Calculated properties

Q: What does transition-state theory on optB88-vdW//r2SCAN+rVV10 (no better than guessing on published processes) give for the initial uptake of (2,4-dimethylpentadienyl)(ethylcyclopentadienyl)ruthenium after the inhibitor ethanol (100 Pa; a layer with a one-molecule gap in each cell wherever it stays) on bare (100) face of TiN vs. amorphous SiO2 with 4.1 OH per nm² (precursor pressure of 10 Pa) (remark: r2SCAN+rVV10 missed its lab check on sticking probabilities; first steps on ideal surfaces, not a film's selectivity; one patch of a glass that a learned potential made; the limits are for a further step that takes 1 s or no time; the slab has a lower form; this approach missed its lab check on selectivity; uptake on SiO2 is rough; uptake on TiN(100) is rough)?
A: The lower bound on log10 of the TiN(100):SiO2 uptake-rate ratio at 150 °C is -46.5 and the upper bound of the log10 uptake-rate ratio of TiN(100) to SiO2 at 150 °C is -42.3.